First-principles data

| crystal | symmetry | case | theory | calculated band gap E_g [eV] |
|---|---|---|---|---|
| MnV2O6 | C2/m | under an applied pressure of 16 GPa | PBE | 0.0 |